amorphous Si3N4 with 4.3 NH2 and 4.3 NH per nm², carrying the product of N-H* + WF6 → N-WF5* + HF, reaction WF5* + H2 → WHF4* + HF, 1.16 nm² cell, gas at 10 Pa | transition-state theory on HSE06-D3(BJ)//r2SCAN+rVV10 (remark: not checked against measurements; its edge-sharing tetrahedra may be unusually reactive; one patch of a glass that a learned potential made; the adsorbed product is no minimum; the precursor's own reaction is doubtful; the products lie above the transition state; the slab has a lower form) | log₁₀ of the net reaction rate per surface site (s⁻¹) at 150 °C, side reactions ignored: -10.6 | log₁₀ of the net reaction rate per surface site (s⁻¹) at 250 °C, side reactions ignored: -7.7 | log₁₀ of the net reaction rate per surface site (s⁻¹) at 350 °C, side reactions ignored: -5.9 | log₁₀ of the net reaction rate per surface site (s⁻¹) at 450 °C, side reactions ignored: -4.8
thermal ALD of TiAl on Al-terminated γ-TiAl(110) from TiCpCl3, then AlCl3, then H2, doses: 10 Pa for 2 s then 100 Pa for 10 s then 100 Pa for 10 s, with 5 s purges | a mean-field microkinetic model on rev-vdW-DF2 (worse than guessing on published processes) (remark: this model missed its lab check; the model has no sink for the precursor's carbon, so any that stays limits growth; saturation is unsure, as dense layers rebuild the surface; no growth of TiAl, with solid TiC favoured; that may be false, as this functional puts deposition too far uphill; not yet steady) | net growth per cycle (GPC) of Al at 200 °C: -0.011 atoms/nm² | net growth per cycle (GPC) of Ti at 200 °C: -0.011 atoms/nm²